When the recoil ejection of SiF3 from the surface of α-cristobalite SiO2(101) with 4.9 F per nm², then modified (O replaced by 2 F: 3.7 per nm²) (center-of-mass impulse on SiF3 along the outward normal, with its Si atom 1.02 Å below the highest atom and 1 Si-O bond to the substrate, cell area 1.63 nm², T = 0 K) is calculated with r²SCAN, the length of its Si-O bond to the surface (before the kick) is 1.60 Å, the mean Si-F bond length within the group (before the kick) is 1.57 Å, the total Bader charge of the group (before the kick) is 0.81 e, the Bader charge of the kicked Si (before the kick) is 3.27 e and the mean Bader charge of the O bonded to it (before the kick) is -1.61 e.